Relaxed structures from a DFT study of these cases:
- solid Gd(hmds)(C10H9)2 (C10H9 has SMILES Cc1cc2cccc[c-]2c1); molecular crystal
- gaseous Gd(hmds)(C10H9)2 (C10H9 has SMILES Cc1cc2cccc[c-]2c1)

They can include metastable forms, forms that only their symmetry keeps from distorting, and reference structures, such as a clean host or a free molecule. Many lattices were held, and may come from another functional.

The crystal (GdSi2C26H36N), relaxed in rev-vdW-DF2 with the lattice free:
{"group": "P2_1/c", "cell": {"a": 10.904, "b": 15.322, "c": 18.323, "beta": 125.0}, "sites": [["C", "4e", 0.002, 0.7269, 0.7925], ["C", "4e", 0.0164, 0.1812, 0.2094], ["C", "4e", 0.0645, 0.1591, 0.0287], ["C", "4e", 0.0979, 0.1803, 0.4989], ["C", "4e", 0.1148, 0.2287, 0.994], ["C", "4e", 0.1165, 0.1598, 0.733], ["C", "4e", 0.1277, 0.6415, 0.3321], ["C", "4e", 0.1547, 0.7086, 0.8288], ["C", "4e", 0.1695, 0.5376, 0.6851], ["C", "4e", 0.1756, 0.1357, 0.468], ["C", "4e", 0.1771, 0.5535, 0.3512], ["C", "4e", 0.192, 0.2148, 0.9534], ["C", "4e", 0.1978, 0.0462, 0.4595], ["C", "4e", 0.2356, 0.7109, 0.356], ["C", "4e", 0.2389, 0.2017, 0.4418], ["C", "4e", 0.2426, 0.587, 0.1724], ["C", "4e", 0.2885, 0.0235, 0.4321], ["C", "4e", 0.2977, 0.6922, 0.0516], ["C", "4e", 0.3275, 0.5354, 0.3925], ["C", "4e", 0.3311, 0.1759, 0.4144], ["C", "4e", 0.3563, 0.0879, 0.4109], ["C", "4e", 0.3833, 0.5804, 0.6334], ["C", "4e", 0.3882, 0.6897, 0.3967], ["C", "4e", 0.4323, 0.6031, 0.4148], ["C", "4e", 0.4605, 0.1803, 0.248], ["C", "4e", 0.4832, 0.6029, 0.8241], ["Gd", "4e", 0.0638, 0.7097, 0.1778], ["H", "4e", 0.0437, 0.1495, 0.5272], ["H", "4e", 0.0576, 0.6606, 0.5041], ["H", "4e", 0.0673, 0.5411, 0.6167], ["H", "4e", 0.0755, 0.0933, 0.7301], ["H", "4e", 0.0957, 0.0937, 0.0196], ["H", "4e", 0.097, 0.5012, 0.3348], ["H", "4e", 0.1178, 0.1685, 0.1005], ["H", "4e", 0.1211, 0.1471, 0.2345], ["H", "4e", 0.1219, 0.5759, 0.1199], ["H", "4e", 0.138, 0.549, 0.7318], ["H", "4e", 0.1497, 0.5044, 0.9784], ["H", "4e", 0.1505, 0.1621, 0.6867], ["H", "4e", 0.1773, 0.6964, 0.9977], ["H", "4e", 0.2029, 0.6437, 0.8398], ["H", "4e", 0.2119, 0.0299, 0.1961], ["H", "4e", 0.219, 0.1702, 0.8004], ["H", "4e", 0.225, 0.1512, 0.9433], ["H", "4e", 0.2668, 0.5744, 0.239], ["H", "4e", 0.2944, 0.584, 0.5613], ["H", "4e", 0.2972, 0.5326, 0.1618], ["H", "4e", 0.3124, 0.5451, 0.9294], ["H", "4e", 0.3423, 0.6331, 0.0404], ["H", "4e", 0.3511, 0.749, 0.0435], ["H", "4e", 0.3674, 0.032, 0.9076], ["H", "4e", 0.3845, 0.225, 0.398], ["H", "4e", 0.3985, 0.2362, 0.2498], ["H", "4e", 0.417, 0.1206, 0.2595], ["H", "4e", 0.4221, 0.1452, 0.6589], ["H", "4e", 0.4226, 0.5121, 0.6493], ["H", "4e", 0.4293, 0.0671, 0.3912], ["H", "4e", 0.4345, 0.1768, 0.1804], ["H", "4e", 0.4504, 0.0861, 0.0541], ["H", "4e", 0.4556, 0.6174, 0.8721], ["H", "4e", 0.4702, 0.7411, 0.4142], ["H", "4e", 0.4763, 0.0348, 0.6636], ["H", "4e", 0.4783, 0.6201, 0.6461], ["N", "4e", 0.2488, 0.7221, 0.6809], ["Si", "4e", 0.3177, 0.6169, 0.7044], ["Si", "4e", 0.3322, 0.6923, 0.1646]]}

A free molecule (26 C, 1 Gd, 36 H, 1 N and 2 Si atoms), relaxed in rev-vdW-DF2:
66
pbc="F F F"
H 2.101 3.763 2.488
H 3.108 1.922 3.815
H 3.528 -4.699 1.117
H 2.487 -4.095 3.289
H 1.547 3.454 0.089
H 3.602 -0.281 2.777
H 2.408 -4.157 -1.026
H 0.236 -3.056 3.378
H 3.752 -0.989 -3.105
H 1.996 -0.995 -3.35
H 2.775 -2.293 -2.405
H -3.517 -2.783 -0.93
H -2.584 -2.129 -2.294
H -3.057 -1.064 -0.946
H -1.091 4.058 -1.324
H -1.085 3.802 -3.084
H 0.312 3.299 -2.105
H -4.022 0.991 -1.958
H -3.704 2.367 -3.04
H -3.844 2.63 -1.29
H 0.02 0.321 -3.275
H -1.614 -0.379 -3.349
H -1.226 1.081 -4.286
H -0.753 3.652 1.381
H -2.088 3.439 2.546
H -2.446 3.778 0.839
H -4.266 1.206 0.853
H -3.827 1.003 2.565
H -3.599 -0.341 1.416
H 1.734 1.493 -2.145
H 3.518 -1.738 0.196
H -0.066 -2.938 -2.171
H -2.061 -2.253 1.652
H -0.591 -0.513 2.52
H -1.027 0.887 3.443
H 0.411 1.002 2.457
C 2.305 2.806 2.002
C 2.881 1.754 2.761
C 2.558 -4.198 1.123
C 1.961 -3.861 2.361
C 1.994 2.639 0.663
C 3.155 0.524 2.187
C 1.934 -3.895 -0.076
C 0.707 -3.27 2.415
N -1.18 0.931 -0.383
C 2.788 -1.214 -2.618
C -2.715 -2.078 -1.204
C -0.788 3.359 -2.119
C -3.461 1.934 -2.055
C -1.053 0.568 -3.325
C -1.763 3.235 1.512
C -3.527 0.752 1.533
C 2.112 0.92 -1.301
C 3.073 -0.782 -0.07
C -0.224 -2.824 -1.098
C -1.286 -2.477 0.918
C 2.287 1.405 0.033
C 2.885 0.329 0.809
C 0.67 -3.266 -0.063
C 0.017 -3.007 1.207
C 2.639 -0.399 -1.367
C -1.448 -2.434 -0.488
Si -1.597 1.666 -1.887
C -0.618 0.596 2.461
Si -1.793 1.387 1.153
Gd 0.418 -0.546 0.179
